Calculated properties

* N substituting for C close to the interface of SiO2 with the polar 4H-SiC surfaces, in 4H-SiC, 3.9 Å from Si-face SiO2/4H-SiC(0001) interface 1, site coordinated by 4 Si: HSE06 (remark: one site in one model; one charge is only metastable; a charge may be bound only by the small cell; this method missed its lab check; includes rebonding) optical transition level for charge 0 → +1 above EV of 4H-SiC 2.42 eV, reorganization energy in the final charge state, q = 0 → +1 0.87 eV, mass-weighted distortion ΔQ (+1/0) 2.0 amu^½ Å